Dissolved Sb in ruthenium monoaluminide (No. 221) (rich limits from the elemental reference phases or the onset of spontaneous vacancy formation, neglecting secondary compound phases) was studied in RPBE on r2SCAN geometries (remark: the same calculation in r2SCAN missed its lab check; this route is in doubt), where its Ru-rich equilibrium activation enthalpy of diffusion via V_Al, with its most stable site as the zero of energy equals 5.05 eV and its equilibrium activation energy Q for diffusion via Al vacancies in the Al-rich limit, measured from its lowest-energy site equals 7.04 eV.
Dissolved Li in platinum dialuminide (No. 225) (rich limits from the elemental reference phases or the onset of spontaneous vacancy formation, neglecting secondary compound phases) was studied in RPBE on r2SCAN geometries (remark: the same calculation in r2SCAN missed its lab check), where its Pt-rich equilibrium activation enthalpy of diffusion via V_Al, with its most stable site as the zero of energy equals 1.66 eV and its equilibrium activation energy Q for diffusion via Al vacancies in the Al-rich limit, measured from its lowest-energy site equals 2.98 eV.
Dissolved K in copper dialuminide (No. 140) (rich limits from the elemental reference phases or the onset of spontaneous vacancy formation, neglecting secondary compound phases) was studied in optB86b-vdW on r2SCAN geometries (remark: the same calculation in r2SCAN missed its lab check), where its Cu-rich equilibrium activation enthalpy of diffusion via V_Al, with its most stable site as the zero of energy equals 1.64 eV and its equilibrium activation energy Q for diffusion via Al vacancies in the Al-rich limit, measured from its lowest-energy site equals 1.88 eV.
Within RPBE on r2SCAN geometries, dissolved Si in RhAl (Pm-3m) (rich limits set by the pure elements or spontaneous vacancies, ignoring other compounds) (remark: the same calculation in r2SCAN missed its lab check) is found to have a Rh-rich equilibrium activation enthalpy of diffusion via V_Al, with its most stable site as the zero of energy of 1.76 eV and an equilibrium activation energy Q for diffusion via Al vacancies in the Al-rich limit, measured from its lowest-energy site of 3.34 eV.